DFT (PBEsol) predicts that a (010)-oriented monoclinic ordered AlP0.25As0.25Sb0.5 surface (No. 8) (film 8.3 angstroms in thickness) has a conduction band minimum below the vacuum level of 4.3 eV.